Computed values

| compound | space group | system | method | result |
|---|---|---|---|---|
| YCoC2 | Amm2 | - | r2SCAN | volume 11.9 Å³ per atom |
| Ca₂VAsO₇ | Cm | uniaxially strained by +1% along [100], zero transverse strain | HSE06+BSE | binding energy of the lowest direct exciton 2.584 eV; energy of the lowest bright exciton 3.432 eV; refractive index at 589 nm with excitons 1.870 |